formula & space group & method & net magnetic moment [μB/atom] \\
\hline
CsTaS$_{3}$ & Pna2$_{1}$, No. 33 & r2SCAN+rVV10 & 0.00 \\
YNi$_{2}$Be$_{3}$ & P6/mmm, No. 191 & DFT-r2SCAN & 0.00 \\
Y$_{3}$Mg$_{2}$CoSi$_{3}$ & Amm2, No. 38 & DFT-r2SCAN & 0.00 \\
ZnCN$_{2}$ & I$\bar{4}$2d, No. 122 & DFT-r2SCAN & 0.00 \\